DFT results

compound; case; functional; remark; binding energy Eb of the vanadium 2p3/2 level with respect to the vacuum level of the surface without adsorbates (calibrated to one measured line) [eV]
hydroxylated (1̄11) surface of monoclinic HfO₂ with 2.3 terminal and 2.3 bridging OH groups per nm²; "V atom (in Cl2OV; bonded to O and 2 Cl, and to 2 O of the surface) of the adsorbed product of the step O-H* + VOCl3 → O-VOCl2* + HCl, at a coverage of 0.76/nm²"; HSE06 ΔSCF on r2SCAN+rVV10 geometries; "its lab check passed, but had no case like this; its calibration, in a metal, may not carry over; the product may have lower forms; less sure, as electrons probably drifted into a level that the hole pulls down; less sure for a transition metal in a compound"; 522.54
hydroxylated α-Al2O3(0001), with 15.3 bridging OH per nm²; "V atom (in C6H14O3V; bonded to 3 O, and to O of the surface) of the adsorbed product of the step O-H* + VO(OiPr)3 → O-VO(OiPr)2* + iPrOH, coverage 0.73 per nm²"; r2SCAN ΔSCF on r2SCAN+rVV10 geometries; "its lab check passed, but had no case like this; its calibration, in a metal, may not carry over; the product may have lower forms; less sure, as electrons probably drifted into a level that the hole pulls down; less sure for a transition metal in a compound"; 521.23